Computed values

| Compound | Symmetry | System | Functional | Remark | Effective mode energy in charge state 0, one-dimensional 0/-1 configuration coordinate [meV] | Huang–Rhys factor S for relaxation in charge state -1 from the geometry of charge state 0 | Effective mode energy in charge state -1, one-dimensional 0/-1 configuration coordinate [meV] |
|---|---|---|---|---|---|---|---|
| o-HfO₂ | Pca2₁ | point defect Mg_Hf, total spin moment of 0 μB in the 0 charge state and 1 μB in the -1 charge state | HSE06 | one charge is never the lowest (negative U); one vibration describes it poorly; such values missed their lab check | 75 | 120 | 33 |